First-principles data

formula & space group & case & functional & remark & result \\
\hline
Si dangling bond with two Si and one O back bonds near the Si(001)/Al2O3 interface & - & 0.6 Å into the Si from interface 1, the upper (001) face of Si against Al2O3, total charge 0, reaction: among the atoms of Si-H + HCl, a step that breaks Si-H and O-H and forms Si-Cl, Al-O and H-H & HISS & one path at one site in one model; a more direct path may be much lower; the products have a lower arrangement; not checked against measurements & reverse barrier 0.72 eV \\
(2×1) Ge(100) with one hydrogen atom chemisorbed on each atom of the surface dimers & - & etch step (*Ge)2(*GeH)GeH + F2(g) → (*Ge)(*GeH)GeHF + *GeF (F2 breaking the Ge-Ge back bond), 1.28 nm² supercell & r2SCAN+rVV10 & - & ZPE correction to ΔE_rxn (product relative to separated reactants) 0.04 eV \\
hydroxylated α-Al2O3(0001) slab bearing 15.3 bridging OH per square nanometer of surface & - & band of the O-H stretch of hydrogen-bonded OH bonded to two Al (the lower in wavenumber of 2 such; one mode per cell) at the reacting site after the step O-H* + Si(nPr)Cl3 → O-Si(nPr)Cl2* + HCl, 1.4 nm² supercell & r2SCAN+rVV10 & the product may have lower forms & average bond length for the stretching mode 0.965 angstrom; longitudinal Cartesian force constant between the bonded atoms 46.6 eV/Å²; H···O H-bond distance 1.98 angstrom \\
uncovered (0001) face of cobalt & - & surface Co atom (bonded to 9 Co, and to Br and Hf of the adsorbate; 0.1 Å above the adsorbate-free surface's top heavy atom; one of 2 alike) beside intact adsorbed HfBr4, areal coverage of 1.19 per square nanometer & r2SCAN ΔSCF on r2SCAN+rVV10 geometries & its lab check passed, but had no case like this; its calibration, in a metal, may not carry over; about the mean of a spin-split line & Co 2p3/2 binding energy (referenced to the Fermi level, calibrated to one measured line) 778.30 eV \\
Ti2N & No. 136 & B at an interstitial site (B_i), B2H6 and H2 partial pressures of 1 bar each, compound formation neglected & RPBE on rescaled r2SCAN geometries & not checked against measurements; beyond the dilute limit, so only a formal value & common logarithm of the equilibrium B-to-host atom ratio in solid solution at 400 °C 1.2; common logarithm of the equilibrium B-to-host atom ratio in solid solution at 800 °C 3.0 \\
amorphous indium-gallium oxide (2:1 In:Ga) & - & O atom (bonded to 3 In and 1 Ga; 2.75 Å from the defect) at interstitial H (charge -1; as H on metal; nearest metals In at 2.0 Å, In at 2.0 Å, Ga at 3.0 Å, Ga at 3.2 Å and In at 3.5 Å) & r²SCAN & such values missed their lab check; a learned potential made the glass; usually not the lowest form at this charge; includes a lasting rearrangement of the glass; the sign means little, as η is near 1 & ¹⁷O NMR quadrupolar coupling parameter C_Q -2.58 MHz; electric field gradient asymmetry parameter 0.91 \\
dissociation of adsorbed AlH2(dmap) into adsorbed AlH2 and adsorbed dmap on Ni(111) & - & dmap: 1-dimethylamino-2-propoxide & optB88-vdW//rev-vdW-DF2 & the same calculation in rev-vdW-DF2 missed its lab check; only an estimate, as no saddle converged; a reactant or product has no intact minimum; further bonds break past the saddle & forward activation barrier from the adsorbed reactant 1.66 eV; transition-state energy relative to the gas-phase reactant -0.71 eV \\
F-covered anatase TiO2(101) surface with 5.2 nm⁻² terminal and 5.2 nm⁻² bridging F & - & Mo atom (in Cl2MoO2; bonded to 2 O and 2 Cl, and to 2 F of the surface) of reacted MoO2Cl2 (turned into Cl2FMoO2 (with F from the slab, on F and Ti)), areal coverage of 0.86 per square nanometer & PBEsol ΔSCF on r2SCAN+rVV10 geometries & not checked against measurements; other products may be lower; less sure, as electrons probably drifted into a level that the hole pulls down; less sure for a transition metal in a compound & Mo 3d5/2 core-level shift relative to Mo bonded to 2 O and 2 Cl in gas-phase MoO2Cl2 0.14 eV \\
Mg/Mo co-substituted GaN in the layered hexagonal phase, kept flat, with cation-site fractions of 25% and 8.33%, respectively & - & fully relaxed, single Ga32Mg12Mo4N48 SQS & r²SCAN & not checked against measurements; an electronic state is unsure; a structure has almost no gap, so the k-mesh may be too coarse & energy referenced to the wurtzite polymorph 265.4 meV per formula unit \\
MgZn7Se8 & No. 216 & Cr replacing Zn (CrZn), ordered alloy, Wyckoff position 4b, coordinated by 4 Se at an average distance of 2.47 Å & r2SCAN with HSE06 band edges & less sure for a partly filled d or f shell; a charge may not be stable; the host's gap may be too narrow; this method missed its lab check & (2+/+) double donor level above the valence band 0.10 eV; (2+/+) double donor level below the conduction band 2.39 eV \\
the reaction CH3CH2I* → C2H5* + I* on Ir(111) precovered with 1.9 hfac per nm² & - & 1.61 nm² cell, hfac: hexafluoroacetylacetonate & RPBE//rev-vdW-DF2 & any barrier to entering the layer is left out; further bonds break past the saddle & transition-state energy relative to the gas-phase reactant 0.74 eV \\
IrAl3 & No. 194 & Na3As-type phase, stretched in the [2-1-10] direction under uniaxial stress conditions & r²SCAN & past the first instability in r2SCAN & ε_trans along [0001] at ε_axial = +20% -1.6 %; ε_trans along [0001] at ε_axial = +22.5% -2.0 %; ε_trans along [0001] at ε_axial = +25% -2.4 %; ε_trans along [0001] at ε_axial = +27.5% -2.7 % \\